Calculated properties

ordered NiS0.5Se0.5 [P-4m2, tetragonal], on the lattice of Pt2SSe by PBEsol (remark: doubtful) -> highest spin magnetic moment among all atomic sites 0.056 Bohr magnetons
K2AgMnBr6 [C2/m], spins alternating (001) planes by PBEsol -> highest spin magnetic moment among all atomic sites 3.768 Bohr magnetons, E − E_FM (FM-initialized reference) 50.99 meV per Mn atom